Simulation summary

At the r2SCAN ΔSCF level, a Hf–Ca defect pair (Hf$_{Al}$–Ca$_{La}$) in rhombohedral lanthanum aluminate in R-3c, rhombohedral (charge 0, atom: Ca with 12 O at 2.45 to 3.06 Å and 1 Al at 3.11 Å, part of the defect) (remark: such values missed their lab check, which had only other elements) shows a core-level Ca 2p binding-energy shift (relative to Ca on La's site at charge -1) of 0.13 eV, an initial-state part of the Ca 2p shift (relative to Ca on La's site at charge -1) of 0.13 eV and a final-state (screening) part of the Ca 2p shift (relative to Ca on La's site at charge -1) of 0.00 eV.